Calculated properties

According to GGA-PBEsol, Al6SbAsTe4 [C2/m, no. 12] has a formation energy per atom of -0.21 eV atom⁻¹.

At the LDA level, Ca2BaI6 [P-31m, no. 162] (remark: doubtful: it includes the strain energy of another functional's geometry) shows a formation energy per atom of -1.99 eV atom⁻¹.

At the MACE-MPA-0 (machine-learned potential) level, Sn2Ge2SSe3 [R3m] shows a formation energy per atom of -0.31 eV atom⁻¹.

At the GGA-PBEsol level, Hf2N2S [Immm, no. 71] shows a formation energy per atom of -1.85 eV atom⁻¹.

According to rVV10, Sc2N [R-3m] has a formation energy per atom of -1.34 eV atom⁻¹.

At the MACE-MPA-0 (machine-learned potential) level, GaAl2CuLa [I4mm, no. 107] shows a formation energy per atom of -0.55 eV atom⁻¹.

At the r2SCAN+D3(BJ) level, SiSe2O6 [P21/c, no. 14] shows a formation energy per atom of -1.49 eV atom⁻¹.

At the r²SCAN level, half-Heusler PdGdSb shows a formation energy per atom of -1.20 eV atom⁻¹.

At the HSE06+D3(BJ) level, Ba2GeI6 [R-3m, no. 166] shows a formation energy per atom of -1.68 eV atom⁻¹.

According to r²SCAN, Y4Te3Se2S2 [C2, no. 5] has a formation energy per atom of -1.92 eV atom⁻¹.

At the GGA-PBEsol level, cubic perovskite ZnKF3 shows a formation energy per atom of -2.56 eV atom⁻¹.

According to r2SCAN+D3(BJ), Hf2SnS6 [C2/m] has a formation energy per atom of -1.43 eV atom⁻¹.